Computed values

non-crystalline SiO2 with 4.1 surface OH groups per square nanometer, reaction O-H* + MoO2Cl2 → O-MoO2Cl* + HCl at a full inhibitor layer of methanesulfonic acid (bound by MeSO3H + OH* → CH3SO3* + H2O; 3.4 per nm²), less one molecule per cell,, in-plane cell area 1.45 nm²; r²SCAN+rVV10 (remark: one patch of a glass that a learned potential made; the slab has a lower form); QTAIM charge of the reacting O atom at the transition state: -1.44 e; QTAIM charge of the reacting H atom at the transition state: 0.49 e; QTAIM charge of the reacting Mo atom at the transition state: 2.59 e; QTAIM charge of the reacting Cl atom at the transition state: -0.51 e